Calculated properties

LuAu3O6 (lutetium gold oxide) (space group P-3m1, no. 164) was studied in DFT (r2SCAN), where its high-frequency dielectric constant ε_∞ (r2SCAN) equals 5.81.
ErTa7O19 (erbium tantalum oxide) (space group P-6c2, no. 188) was studied in DFT (r2SCAN), where its high-frequency dielectric constant ε_∞ (r2SCAN) equals 5.05.
Li4HfTiO6 (lithium hafnium titanium oxide) (space group C2/c, no. 15) was studied in DFT (r2SCAN), where its high-frequency dielectric constant ε_∞ (r2SCAN) equals 3.94.
Within DFT (r2SCAN), RbKAgSeCl (space group P63mc) is found to have a high-frequency dielectric constant ε_∞ (r2SCAN) of 4.46.
Na2HgGeO4 (space group C2/c) was studied in DFT (r2SCAN), where its high-frequency dielectric constant ε_∞ (r2SCAN) equals 3.46.
SmZrO2N (space group Pmn21) was studied in DFT (r2SCAN), where its high-frequency dielectric constant ε_∞ (r2SCAN) equals 5.79.
silicon dioxide (SiO2) (space group R-3m, no. 166) was studied in DFT (r2SCAN), where its high-frequency dielectric constant ε_∞ (r2SCAN) equals 2.11. Experiment gives SiO2 (α-quartz, P3121) an electronic permittivity of 2.4.
magnesium tellurite molybdate (MgMoTeO6) (space group P21212, no. 18) was studied in DFT (r2SCAN), where its high-frequency dielectric constant ε_∞ (r2SCAN) equals 4.23.